Simulation summary

Q: What does r2SCAN molecular dynamics give for the recoil ejection of Cu from the surface of surface obtained by adding 1.5 O atoms per nm² to bare Cu(111) (single MD trajectory, 6.243 eV outward normal recoil of Cu (9 Cu-Cu, 1 Cu-O surface bonds, depth 1.09 Å below the top atom), cell area 0.66 nm², 0 K)?
A: The atomic-sphere-projected spin magnetic moment of the copper at 13.57 fs into the trajectory is 0.00 Bohr magnetons, the atomic-sphere-projected spin magnetic moment of the copper at 24.73 fs into the trajectory is 0.00 Bohr magnetons, the atomic-sphere-projected spin magnetic moment of the copper at 38.92 fs into the trajectory is 0.00 Bohr magnetons, the atomic-sphere-projected spin magnetic moment of the copper at 54.69 fs into the trajectory is 0.00 Bohr magnetons, the atomic-sphere-projected spin magnetic moment of the copper at 69.46 fs into the trajectory is 0.00 Bohr magnetons and the atomic-sphere-projected spin magnetic moment of the copper at 90.45 fs into the trajectory is 0.00 Bohr magnetons.